Computed values

| crystal | space group | theory | theoretical band gap Eg [eV] |
|---|---|---|---|
| Na2RbCsSeTe | P4mm, tetragonal | DD-r2SCANH | 3.85 |
| Zn3MgS3Se | Cm, monoclinic | DD-RSH-CAM+SOC | 3.79 |